Calculations on a surface Zn atom (bonded to 3 O, and to F of the adsorbate; 1.2 Å below the adsorbate-free surface's top heavy atom) beside reacted NF3 (split into NO (with O from the slab, on O) and 3 × F (on Zn)) on ZnO(0001) (wurtzite, hydroxylated, 5.6 bridging OH/nm²) (θ = 0.92 nm⁻²) with PBEsol ΔSCF on r2SCAN+rVV10 geometries (remark: its lab check passed, but had no case like this; the slab has an unscreened polarization field; the slab's own field lowers the top's lines by roughly 0.2 eV against the substrate's; its calibration, in a metal, may not carry over; other products may be lower) yield a binding energy E_b of the zinc 2p3/2 level with respect to the vacuum level of the surface without adsorbates (calibrated to one measured line) of 1024.20 eV.